Formula  Space group  Theory  Theoretical smallest direct band-gap energy E_g,dir [eV]
AgCuCdSiTe₄  No. 82  HSE06  1.12